Simulation summary

| Crystal | System | Method | Remark | C_Q (e²qQ/h) of ⁶⁷Zn [MHz] | EFG asymmetry parameter η |
|---|---|---|---|---|---|
| amorphous InGaZnO4 | Zn atom (bonded to 4 O; 2.99 Å from the defect) at an O vacancy (charge +2; the missing O was bonded to 1 In and 2 Ga; nearest metals In at 2.1 Å, Ga at 2.6 Å, Ga at 2.7 Å, Ga at 2.8 Å and Zn at 3.0 Å) | r2SCAN | such values missed their lab check; a learned potential made the glass; includes a lasting rearrangement of the glass | 31.4 | 0.63 |